DFT results

formula & symmetry & system & functional & result \\
\hline
CdSn$_{2}$As$_{2}$ & R-3m, rhombohedral & - & PET-MAD-S 1.6 (machine-learned potential) & volume 24.8 Å^3/atom \\
ordered Mg$_{0.25}$Zn$_{0.75}$O & Cm, monoclinic & -4.5% (100) biaxial strain & PBE & unit cell dimension a 22.54 Å; unit cell dimension b 3.143 Å; c-axis length 5.420 Å; calculated density 5.066 g cm⁻³; mean nearest-neighbor separation 1.960 Å; minimum first-shell coordination distance d$_{min}$ of O 1.941 Å \\